First-principles data

decomposition of SiH₂Cl₂* to SiH₂Cl* + Cl* over silicon-terminated TaSi₂(10-12) with preadsorbed iodine (6.5 atoms/nm²), lateral cell area: 1.53 nm² | RPBE//rev-vdW-DF2 (remark: the layer rearranges into a higher form than its reference, and a lower one may exist; the search may have missed a lower arrangement of the layer) | E_TS relative to the gas-phase reactant: 3.18 eV
surface-fluorinated monoclinic HfO₂(001) bearing 7.6 bridging fluorine atoms per square nanometer, C atom (bonded to 3 H and Si; one of 3 alike) of intact adsorbed SiMe3(NMe2), surface coverage 0.95 nm⁻² | HSE06 ΔSCF on r2SCAN+rVV10 geometries (remark: not checked against measurements; one of several forms of this termination; the surface is metastable, as it has a lower form) | shift in carbon 1s binding energy from its value for C bonded to 3 H and one Si in N,N-dimethyltrimethylsilylamine vapour: -0.01 eV
gaseous Al(NEt2)2, name: bis(diethylamido)aluminium | binary-encounter-Bethe (BEB) theory on G0W0 levels//ωB97X-D3(BJ) (remark: not checked against measurements) | electron ionization (EI) cross-section peak energy: 70 eV
amorphous In-Ga oxide (In:Ga = 1:5), O atom (bonded to 3 Ga at 1.90 to 1.95 Å), defect-free, quenched sample 3 | r2SCAN with semicore states (remark: such values missed their lab check; a learned potential made the glass) | ¹⁷O C_Q: 6.62 MHz